DFT results

- bare Cu(111) against SiOCH (modelled by methylated amorphous SiO2 with 2.8 Si-CH3 and 1.4 OH per nm²), initial uptake of dichlorobis(cyclopentadienyl)hafnium with no inhibitor, partial pressure of the precursor: 10 Pa: transition-state theory on optB88-vdW//r2SCAN+rVV10 (no better than guessing on published processes) (remark: r2SCAN+rVV10 missed its lab check on sticking probabilities; first steps on ideal surfaces, not a film's selectivity; one patch of a glass that a learned potential made; the limits are for a further step that takes 1 s or no time; the slab may have a lower form; this approach missed its lab check on selectivity; uptake on Cu(111) may be too high) lower bound on log10(r_uptake on Cu(111) / r_uptake on SiOCH) at 150 °C -7.3, lower bound on log10(r_uptake on Cu(111) / r_uptake on SiOCH) at 250 °C -7.8, lower bound on log10(r_uptake on Cu(111) / r_uptake on SiOCH) at 350 °C -6.5, upper bound on log10 of the uptake-rate ratio, Cu(111) to SiOCH, at 150 °C 0.0, upper bound on log10 of the uptake-rate ratio, Cu(111) to SiOCH, at 250 °C 0.3, upper bound on log10 of the uptake-rate ratio, Cu(111) to SiOCH, at 350 °C 0.5